Simulation summary

glassy Ba10Pb10Te20O60 was studied in r2SCAN with HSE06's shift (remark: a learned potential made the glass), where its computed optical gap E_opt from Tauc extrapolation equals 3.67 eV and its refractive index (633 nm) equals 2.032. glassy SiTeS (atomic ratio Si:Te:S = 12:50:38) was studied in r2SCAN with HSE06's shift (remark: a learned potential made the glass; this method failed a lab check: Tauc gap, between like materials), where its computed optical gap E_opt from Tauc extrapolation equals 0.812 eV. Within r2SCAN with HSE06's shift, glassy GeTe (atomic ratio Ge:Te = 41:59) (remark: a learned potential made the glass) is found to have a refractive index (1550 nm) of 4.578. amorphous Sb33As7Se60 was studied in r2SCAN with HSE06's shift (remark: a learned potential made the glass), where its refractive index (1550 nm) equals 3.212. Within r2SCAN with HSE06's shift, glassy Si31.7Zr1.7O66.7 (remark: a learned potential made the glass) is found to have a computed optical gap E_opt from Tauc extrapolation of 5.97 eV and a refractive index (633 nm) of 1.489. Within r2SCAN, glassy Ta22.7Ti6.8O70.5 (remark: a learned potential made the glass) is found to have a static relative permittivity ε_r of 20.9. amorphous Ni50W30B20 was studied in r2SCAN (remark: a learned potential made the glass), where its density ρ equals 12.82 g/cc, its average number of nearest neighbors per atom equals 12.0, its avg. bond length equals 2.506 Å and its formation energy equals 0.0172 eV per atom. Within r2SCAN, amorphous Si80B20 oxynitride with 29% N (remark: a learned potential made the glass) is found to have a static relative permittivity ε_r of 4.75.